Formula	Space group	Theory	Heat of formation [eV per atom]
FeZrF6	Fm-3m	PBE	-3.1
Li3Mn4O8	C2/m	r2SCAN+U	-2.1
Tl2Al4Te9	P4/m	r2SCAN+rVV10	-0.4
Cs2MgTiSe4	Fddd	PBE	-1.3
PrNiGe2	Cmcm	PBE	-0.7
VRh	P4/mmm	PBE	-0.4
CaGeN	P4/nmm	r2SCAN	-0.8
B2 FeCo	Pm-3m	r2SCAN	-0.2